First-principles data

| Compound | Case | Functional | Remark | Intensity-weighted average harmonic wavenumber [cm-1] |
|---|---|---|---|---|
| α-cristobalite SiO2(101) with 4.9 single silanols per nm² | band of the bend of CH bonded to two C and Hf (the 6th highest in wavenumber of 6 such; 6 modes per cell) at the reacting site after the step O-H* + HfCp2Me2 → O-Hf(C5H5)2Me* + CH4, 1.6 nm² cell | DFT (PBEsol) | such values missed their lab check in r2SCAN+rVV10; the product may have lower forms | 793 |